Formula, Method, Calculated smallest direct gap [eV], expt.
cubic Y2O3, hybrid DFT (HSE06), 5.688, band gap 5.6 eV (cubic)